Calculated properties

Q: What does mBEEF give for AuMnZrS4 (Imma)?
A: The net magnetization is 0.57 μ_B/atom.

Task: estimate the DFT (r2SCAN) result for ZrCrSb (Pnma) (-0.8% uniaxial strain along [010]).
Answer: net magnetization 0.00 μ_B/atom